Compound; Space group; Case; Functional; Remark; Result
Mg3AuAg2; P4/mmm; -; DFT (PBEsol); -; "C33 98.49 GPa; C44 60.26 GPa; VRH Poisson's ratio 0.305; longitudinal sound velocity vl (polycrystalline) 4.053 km/s; transverse elastic wave velocity in the polycrystal 2.148 km/s; Debye temperature ΘD from the average sound velocity 275.1 K"
(001)-oriented Zr6C2N surface; P42/mnm; slab thickness = 10.0 Å; HISS; -; work function φ 3.1 eV
(001)-oriented Ni4Al surface; Imma; slab thickness = 5.9 Å; EAM (force field); -; surface formation energy 1.8 J/m^2
SrAuP; Pmmm; -; HSE06 hybrid DFT; -; mean density of states in a window of roughly ±0.4 eV centred on EF 0.172 states/eV per atom
Sr2MgAu4Ge3; P-4m2; neutral O in an interstitial position, supercell of 30 atoms; HSE06 hybrid DFT; -; mean density of states in a window of roughly ±0.4 eV centred on EF 0.315 states/eV per atom
NbPt12Al3; P4/mmm; Cd substituting for Al (site 2 of 2), substitution level 1/6; r2SCAN meta-GGA; -; substitution energy 1.8 eV
Sc2NbSi2; P4/mbm; Zr substituting for Nb, substitution level 1/6; DFT (PBEsol); -; substitution energy -0.2 eV
Cd4Zn2STe5; Cm; Se substituting for Te (site 1 of 5), substitution level 1/15; HSE06 hybrid DFT; -; "calculated largest Eg near the Fermi energy 1.519 eV; calculated gap between the highest occupied and lowest unoccupied levels 1.519 eV"
TiZnBi; -; (001)-cut slab, thickness ≈ 14 Å, indexed as {001} in the underlying tetragonal cell, As substituted for the outermost Bi; HSE03+SOC; -; mean density of states in a window of roughly ±0.2 eV centred on EF 0.448 states/eV per atom
Sc4RhGa3; P4/mmm; (110) surface, 11.6 Å film; HSE06 hybrid DFT; doubtful: it includes the strain energy of another functional's geometry; surface formation energy 1.3 J/m^2
Y5Ir2Pb; Fmmm; neutral Y monovacancy (site 2 of 3), supercell of 32 atoms; r2SCAN meta-GGA; -; mean density of states in a window of roughly ±0.4 eV centred on EF 0.830 states/eV per atom
V3Cr5C4O4; Cm; -; DFT (PBEsol); doubtful: the cells may be in different spin or electronic states, so their differences needn't come from the stated change; "density ρ 6.142 g/cm^3; mean distance to the closest neighbouring atom 1.981 Å; unit-cell edge length a 19.87 Å; b lattice parameter 2.918 Å; unit cell dimension c 5.056 Å; lattice parameter β (conventional cell) 104.6 °"
(100)-oriented FePt4 surface; I4/m; slab thickness = 12.2 Å; HSE12s; -; net magnetization 1.1 μB/atom
RbLiSnBr5Cl; P1; -; r2SCAN meta-GGA; -; CBM effective mass 0.88 m₀
Mn3Al9Si; P63/mmc; Mo substituting for Mn, 1 in 6; DFT (PBEsol); doubtful; substitution energy 0.5 eV
Mg3Zn4Se7; R3m; Bi substituting for Se (site 7 of 7), substitution level 1/21; DFT-LDA; doubtful: it includes the strain energy of another functional's geometry; substitution energy 3.8 eV
HfSTe; P21/m; neutral Hf monovacancy, 24-atom cell, μi = μi(pure element); PET-OMAD-S+D3(BJ) (machine-learned potential); -; formation enthalpy 5.1 eV
ZnTaNbN4; Imma; -; mBEEF; -; directional harmonic mean hole mass ⟨1/mh*⟩⁻¹ 0.282 m₀
(11-20)-oriented HgZn2S2Se surface; P3m1; slab thickness = 7.9 Å; DFT-LDA; doubtful: it includes the strain energy of another functional's geometry; surface formation energy 0.5 J/m^2
(001)-oriented AgGaOS surface; P21/c; slab thickness = 8.7 Å; HSE06 hybrid DFT; -; calculated lowest direct bandgap 2.973 eV
Ti5Pt5Ge3Si2; R3m; -; DFT (PBEsol); -; "C13 112.5 GPa; C33 291.4 GPa; C44 60.22 GPa; VRH Poisson's ratio 0.326"
Rb3Mn2Br7; I4/mmm; (001) surface, 13.6 Å film; HISS; "not the ground state; doubtful: it includes the strain energy of another functional's geometry"; surface formation energy 0.1 J/m^2
Ti4Cu3O12; Im-3; neutral O interstitial, 38-atom cell; DFT (PBEsol); -; mean density of states in a window of roughly ±0.4 eV centred on EF 0.302 states/eV per atom
CuSnSb; F-43m; -; r2SCAN meta-GGA; -; atomic volume 23 Å³ per atom